Simulation summary

| compound | case | theory | remark | energetically favored charge state with the Fermi level at the top of the valence band of amorphous InGa3Zn2O8 [e] | defect charge state with the Fermi level at the conduction band edge of amorphous InGa3Zn2O8 [e] |
|---|---|---|---|---|---|
| C replacing O, plus added H, near the interface of an amorphous HfO2 layer on amorphous InGa3Zn2O8 | a-InGa3Zn2O8 side of interface 1, d = 1.9 Å | HSE06 hybrid DFT | one site in one model; shallow levels aren't counted; the passivant doesn't stay bonded at the defect; includes a wider rearrangement of the stack; its depth differs with its charge | 7 | 5 |